{"compound": "clean (110)-oriented GaAs surface", "system": "Ti atom (bonded to 4 Cl, and to As of the surface) of intact adsorbed TiCl4, adsorbate coverage of 0.74 per nm²", "method": "r2SCAN ΔSCF on r2SCAN+rVV10 geometries", "remark": "not checked against measurements; less sure for a transition metal in a compound", "initial-state part of the Ti 2p3/2 shift (relative to Ti bonded to 4 Cl in gaseous TiCl4) [eV]": -0.78}
{"compound": "surface reaction SiH3N(CH3)2* → SiH2N(CH3)2* + H* over PtSi(011), Si-terminated, axes b < a < c, with a preadsorbed Pt density of 17.7 per nm²", "system": "cell cross-section 1.58 nm^2", "method": "harmonic transition-state theory on rev-vdW-DF2", "remark": "this method missed its lab check on clean surfaces' barriers; an adsorbed state may be short-lived; it may split as it lands; the saddle has no imaginary mode on a rigid slab; may be too fast, as any rise to the separated fragments isn't counted", "log10 of the forward rate constant in s⁻¹ (200 °C)": 12.1, "log10 of the forward rate constant in s⁻¹ (300 °C)": 12.1, "log10 of the forward rate constant in s⁻¹ (400 °C)": 12.1}
{"compound": "Si substituting for Co at the coincidence interface of B20 CoSi(001) with TiN(001)", "system": "one antisite atom per 0.77 nm², matched at 4:9 surface cells, rotated by 0°, TiN strained by -2.4% and -2.4%", "method": "DFT-r2SCAN", "remark": "not checked against measurements; an idealized interface, with no sites tried inside the TiN; r2SCAN probably overstates its magnetism; the host has moments that may be an artifact; the interface was relaxed in a higher electronic state", "free-surface segregation energy from a substitutional site in bulk CoSi (negative if bound) (antisite atom on the CoSi fracture surface) [eV]": -2.05}
{"compound": "GaSb (F-43m) with In replacing 3.12% of the Ga atoms (5.5×10²⁰ cm⁻³)", "system": "periodic dopant array, charge state q = 0, cell fixed to the undoped r2SCAN+rVV10 lattice, no SOC", "method": "TASK on r2SCAN geometries", "remark": "not checked against measurements", "energy of the conduction valley at L relative to the band edge (undoped host) [eV]": 0.225, "change on doping in the energy of the conduction valley at L relative to the band edge [eV]": -0.013, "energy of the conduction valley at 0.81 of the way from Γ to X relative to the band edge (undoped host) [eV]": 0.684, "change on doping in the energy of the conduction valley at 0.81 of the way from Γ to X relative to the band edge [eV]": -0.024}
{"compound": "zinc-blende AlP", "system": "Al vacancy, net charge -3 e", "method": "r2SCAN + T-matrix", "remark": "not checked against measurements; the defect's scattering is probably a little low; a charged defect's resonance can depend on the cell's size; the change in the bonds probably reaches beyond the atoms calculated; a lower structure may have been missed; this charge state may not be the stable one", "lowest resonant phonon-scattering frequency (sharp or broad, from the scattering phase shifts) [THz]": 4.9}
{"compound": "rearranged form of amorphous InGaZnO4 with OH, then modified (OH replaced by Br: 1.7 per nm²)", "system": "recoil ejection of Br from the surface, kick along the outward normal to the Br atom, which has 1 Br-Ga bond to the surface and lies 0.85 Å below the highest atom, 1.16 nm² cell at 0 K, one trajectory after a recoil of 5.108 eV", "method": "r2SCAN molecular dynamics", "remark": "a learned potential made the glass", "kinetic energy of the Br along the normal (at 14.8 fs) [eV]": 4.50, "kinetic energy of the Br along the normal (at 31.3 fs) [eV]": 3.47, "kinetic energy of the Br along the normal (at 49.3 fs) [eV]": 2.55, "kinetic energy of the Br along the normal (at 71.8 fs) [eV]": 1.75, "kinetic energy of the Br along the normal (at 98.8 fs) [eV]": 1.15, "kinetic energy of the Br along the normal (at 131.8 fs) [eV]": 0.84}
{"compound": "Ga vacancy near the interface between SiO2 and GaN(1-100)", "system": "6.3 Å into the GaN from interface 1, site bonded to 4 N", "method": "HISS", "remark": "one site in one model; a metastable level in HSE06; the defect moves or rebonds away from this site; a broken-symmetry spin state; the same calculation in HSE06 missed its lab check", "transition level above valence band of GaN (+2/+1) [eV]": 0.51}
{"compound": "2×1-reconstructed Si0.5Ge0.5(100) with one H on each dimer atom, modified by H-to-Cl replacement at 1.6 per nm²", "system": "recoil ejection of SiCl from the surface, SiCl launched as a whole along the outward normal, its Si having 3 bonds to surface Ge and lying 1.94 Å below the outermost atom, 1.22 nm² surface cell, T = 0 K", "method": "RPBE on r2SCAN geometries", "remark": "not checked against measurements", "frozen-atom removal energy (to take neutral SiCl far away with every atom frozen) [eV]": 4.95}
{"compound": "otherwise H-passivated (110) surface of Si", "system": "band of the bend of SiH bonded to three Si (2 modes per cell) beside the reacting site before the step H2O(g) → OH* + H* (at two bonded surface atoms (bare Si and bare Si)), supercell cross-section 1.3 nm²", "method": "r2SCAN+rVV10", "remark": "not checked against measurements", "infrared intensity (per cell, field normal to the surface) [km/mol]": 1.2}
{"compound": "(101) surface of α-cristobalite SiO2 with 4.9 Q³ silanols/nm²", "system": "band of the Si-O stretch of OH bonded to Hf and Si (one mode per cell) at the reacting site before the step O-HfBr3* + H → O-HfBr2* + HBr (earlier: HfBr4 binds at O-H and loses Br as HBr), supercell cross-section 1.6 nm²", "method": "rev-vdW-DF2", "mean length of the stretching bonds [Å]": 1.689}
{"compound": "4H-SiC", "system": "defect pair of a C vacancy and P at the Si position (V_C–P_Si), 4H polytype, charge +2, C3v symmetry, local vibrational mode: the only one, mostly of atoms other than the defect's P, in a phonon gap", "method": "HSE06 at r2SCAN's lattice", "remark": "its lab check passed, but had no case like this", "harmonic wavenumber [cm-1]": 721}
{"compound": "breaking of the Si-N bond of the SiN_x model cluster Si(OH)3-N(SiH3)2 by the H3PO4/H3O⁺ pair in water", "system": "associative route in 1 M pre-associated etchant with 3 extra explicit solvent waters", "method": "ωB97M-V/SMD//B3LYP-D4", "remark": "this method missed its lab check; ωB97M-V's Si-N barriers are far below those from measured etch rates", "Gibbs energy barrier at 25 °C (largest rise from the reactants or any minimum reached first) [kJ/mol]": 58.0, "log10 of the Eyring rate per bond in s⁻¹ (25 °C, 1 mol/L of preassociated etchant)": 2.6}
{"compound": "amorphous indium-gallium oxide (1:5 In:Ga)", "system": "O atom (neighbours Ga at 1.88 Å (which has 4 O), Ga at 1.89 Å (5 O), Ga at 1.91 Å (5 O)), quenched, defect-free, sample ID 5, 1 eV broadening applied, energy calibrant: measured ZnO peak", "method": "r2SCAN with half a core hole", "remark": "such values missed their lab check; a learned potential made the glass", "onset of the O K-edge absorption (where the cross-section reaches 0.25 Mb) [eV]": 533.04, "centroid of the O K-edge absorption (over 528 to 548 eV) [eV]": 539.39, "peak energy of the O K-edge absorption (1st of 3 peaks) [eV]": 535.1, "peak energy of the O K-edge absorption (2nd of 3 peaks) [eV]": 539.0, "peak energy of the O K-edge absorption (3rd of 3 peaks) [eV]": 547.2}
{"compound": "HCOOH(ads) → CHOH(ads) + O(ads) on Mo(321) at a Br precoverage of 6.3 nm⁻²", "system": "cell cross-section 1.11 nm^2", "method": "RPBE//rev-vdW-DF2", "remark": "the reactant is unbound in this method, so this means little", "activation barrier from the adsorbed reactant [eV]": 0.38}
{"compound": "InP", "system": "Mn at the In position (Mn_In), charge -1, spin 5/2, about Td symmetry, nucleus: P with 1 Mn at 2.48 Å and 3 In at 2.54 Å, 2.48 Å from the atom with the most spin, mean of 4 alike", "method": "DD-PBE0 on HSE06 geometries", "remark": "the isotropic part lacks core polarization", "isotropic ³¹P hyperfine coupling a [MHz]": 8.36, "axial ³¹P hyperfine coupling b (A∥ = a + 2b) [MHz]": 0.53}
{"compound": "Zr-N bond-breaking reaction in wet etching of an oxidized zirconium nitride surface (modeled as the cluster ZrF3-NH2) by aqueous HF", "system": "3 additional explicit H₂O, etchant at 1 mol L⁻¹, path starting with binding of the new group at the metal center", "method": "ωB97M-V/SMD//B3LYP-D4", "remark": "this method missed its lab check; the metal has fewer neighbors than in many solids, so may react far more easily than its film; the metal may hold too few waters; ωB97M-V's barriers on metals are below measured ones", "Gibbs energy barrier at 25 °C (largest rise from the reactants or any minimum reached first) [kJ/mol]": 40.8, "log10 of the Eyring rate per bond in s⁻¹ (25 °C, 1 mol/L of etchant)": 5.7}
{"compound": "ZrHfO4", "space_group": "#7", "system": "defect pair of interstitial H and Ta at the Hf position (H_i–Ta_Hf), alloy with ordered site occupancies, energetically preferred defect structure taken separately for each charge", "method": "DFT-HSE06", "remark": "not checked against measurements", "transition level above valence band (-1/-2) [eV]": 4.93, "pressure coefficient of the transition level's height above the valence band (-1/-2) [meV/GPa]": 15, "pressure coefficient of the transition level's depth below the conduction band (-1/-2) [meV/GPa]": -5}
{"compound": "gaseous TeF6", "system": "name: tellurium hexafluoride", "method": "binary-encounter-Bethe (BEB) theory on G0W0 levels//ωB97X-D3(BJ)", "remark": "not checked against measurements", "electron energy at the peak of the ionization cross section [eV]": 118}
{"compound": "β-Si3N4(0001) terminated with 6.0 NH2 and 6.0 NH groups per nm²", "system": "reaction N-H* + HfBr4 → N-HfBr3* + HBr (first ligand exchange), periodic surface cell, 1.50 nm²", "method": "ωB97M-V//r2SCAN+rVV10", "remark": "not checked against measurements", "adsorption energy before reaction (negative if bound) [eV]": -1.34}
{"compound": "amorphous indium-gallium oxide (2:1 In:Ga)", "system": "O atom (bonded to 3 In; 3.65 Å from the defect) at an O vacancy (charge +2; the missing O was bonded to 2 In and 1 Ga; nearest metals Ga at 2.0 Å, In at 2.0 Å, In at 2.5 Å, In at 3.4 Å and In at 3.4 Å)", "method": "DFT-r2SCAN", "remark": "such values missed their lab check; a learned potential made the glass", "quadrupole coupling C_Q of ¹⁷O [MHz]": 5.59, "field-gradient asymmetry η": 0.55}
{"compound": "C54-TiSi2(001), restructured from the clean surface, after adsorbing 15.3 Br per nm²", "system": "removal of one surface atom as SiBr4(g), 1.57 nm^2 surface supercell", "method": "r2SCAN+rVV10", "remark": "not checked against measurements; a lower structure may exist; a rebuilt layer, which a real surface needn't reach; an upper bound; r2SCAN+rVV10's magnetism here may be an artefact", "removal energy (at the easiest site found, with any ligands taken from the surface) [eV]": 0.45}
{"compound": "elementary step Al(C2H5)3(ads) + CuI(ads) → Al(C2H5)3I(ads) + Cu(ads) on θ-CuAl2(101) (Al/Cu termination)", "method": "harmonic transition-state theory on optB88-vdW//rev-vdW-DF2", "remark": "the same calculation in rev-vdW-DF2 missed its lab check on barriers; only an estimate, as no saddle converged", "log10 of the forward rate constant in s⁻¹ (200 °C, per site at unit coverages)": -0.1, "log10 of the forward rate constant in s⁻¹ (300 °C, per site at unit coverages)": 1.9, "log10 of the forward rate constant in s⁻¹ (400 °C, per site at unit coverages)": 3.4, "log10 of the backward rate constant in s⁻¹ (300 °C, per site at unit coverages)": 3.9}
{"compound": "ZnSe (F-43m) with As replacing 3.12% of the Se atoms (6.9×10²⁰ cm⁻³)", "system": "ordered array of charge-neutral dopants, undoped r2SCAN cell parameters, dopant point group -43m", "method": "DFT-r2SCAN", "remark": "not checked against measurements", "mean nearest-neighbor distance of As [Å]": 2.388, "displacement of As from the lattice site [Å]": 0.00, "mean nearest-neighbor distance of the replaced atom in the undoped host [Å]": 2.454}
{"compound": "alpha-Al2O3", "space_group": "#167", "system": "defect pair of La at the Al position and C at the Al position (La_Al–C_Al), charge -2, spin 1/2, about C1 symmetry, nucleus: O with 1 C at 1.41 Å, 2 Al at 1.87 to 1.91 Å and 1 La at 2.19 Å, 1.41 Å from the atom with the most spin", "method": "DFT-HSE06", "principal ¹⁷O hyperfine value (smallest in size) [MHz]": 0.34, "principal ¹⁷O hyperfine value (middle in size) [MHz]": -1.80, "principal ¹⁷O hyperfine value (largest in size) [MHz]": -30.2, "core-polarization part of the isotropic ¹⁷O hyperfine coupling [MHz]": 5.77}